Within r²SCAN+rVV10 shifted to the HSE06 gap, monoclinic Rb2ReI4Br2 in C2/m, No. 12 is found to have a computed onset above band gap of 0.25 eV, an onset of direct absorption at 10 per μm of 2.60 eV, a direct absorption at 589 nm of 0.00 per μm and an efficiency of an ideal solar cell 0.5 μm thick by direct absorption of 11.8 %.
Within r²SCAN+U shifted to the HSE06 gap, monoclinic AcCrSbO6 in Cc, No. 9 is found to have an onset of direct absorption at 1 per μm of 2.87 eV, a computed onset above band gap of 0.05 eV, an onset of direct absorption at 10 per μm of 3.90 eV, a direct absorption at 589 nm of 0.00 per μm and an efficiency of an ideal solar cell 0.5 μm thick by direct absorption of 4.6 %.
orthorhombic La2RuSn4 in Amm2, No. 38 was studied in r²SCAN, where its electrons per atom (filled shells, La 5d) equals 2.2, its band centre from the Fermi level (filled shells, La 5d) equals -2.07 eV, its electrons per atom (filled shells, La 4f) equals 0.1, its band centre from the Fermi level (filled shells, La 4f) equals -1.38 eV, its electrons per atom (filled shells, Ru 4d) equals 7.6 and its band centre from the Fermi level (filled shells, Ru 4d) equals -2.10 eV.
triclinic C20H16Cl6N4O4 in P-1, No. 2 was studied in r²SCAN+rVV10, where its volume equals 11.5 Å³ per atom.
monoclinic Cs6Au2H3Cl in C2/m, No. 12 was studied in r²SCAN+rVV10, where its electrons per atom (filled shells, Cl 3p) equals 5.8 and its band centre from the valence band top (filled shells, Cl 3p) equals -3.81 eV.
orthorhombic Zn2(TeO3)F2 in Pnma, No. 62 was studied in r²SCAN, where its electron mass (along a) equals 0.97 m_e, its electron mass (along b) equals 2.5 m_e and its electron mass (along c) equals 3.7 m_e.
LiCd2IO6 in R-3 was studied in r²SCAN, where its distance to the next valence band equals 0.00 eV.
orthorhombic ZrIrPtCu in Pmmm, No. 47 was studied in r²SCAN, where its field gradient Vzz (Zr) equals -3.40 ×10²¹ V/m², its field gradient's asymmetry (Zr) equals 0.31, its quadrupole coupling size (Zr) equals 14.5 MHz, its highest NQR line (Zr) equals 4.26 MHz, its field gradient Vzz (Cu) equals -2.42 ×10²¹ V/m² and its field gradient's asymmetry (Cu) equals 0.31.
Within r²SCAN, monoclinic Ti3AuC in P21/m, No. 11 is found to have a formation energy of -0.63 eV per atom.
Recoil-free γ-ray resonance absorption by antimony-121 in orthorhombic MgNi6Sb in Pmm2, No. 25 was studied in r²SCAN, where its isomer shift against InSb (Sb) equals 3.64 mm/s, its quadrupole coupling (Sb) equals 0.98 mm/s, its field gradient Vzz (Sb) equals -2.23 ×10²¹ V/m² and its field gradient's asymmetry (Sb) equals 0.94.
Y4SiSb2 in I-42d was studied in r²SCAN+rVV10, where its plasma frequency equals 1.81 eV, its rms Fermi velocity equals 2.46 ×10⁵ m/s, its resistivity times mean free path equals 40.7 ×10⁻¹⁶ Ω m², its lowest plasma frequency equals 1.80 eV, its highest plasma frequency equals 1.84 eV and its resistivity times mean free path along best axis equals 39.9 ×10⁻¹⁶ Ω m².
Within r²SCAN+U, trigonal KGaUBr6 in P-31c, No. 163 is found to have a magnetisation of 0.067 T.